[r2SCAN meta-GGA] Cr0.25Mn0.75B4 (Pnnm), random alloy: volume = 7.2 Å³/atom
[HSE06 hybrid DFT] SrZrO3 (Pnma), (010) surface, ending in SrO over O, from the bulk band edges: ionization energy = 5.07 eV